formula	functional	remark	result
hexagonal magnesium(0001) grown on cubic ScPdSb(110)	r2SCAN+rVV10	this method failed a lab check: work of separation	ideal work of separation 1.56 J/m²
orthorhombic indium monosulfide (010) grown on titanium dioxide (100) (P42/mnm)	r2SCAN+rVV10	-	ideal work of separation 0.906 J/m²; shortest nearest-neighbor distance across the interface 2.18 Å; interface dipole Δ 0.581 eV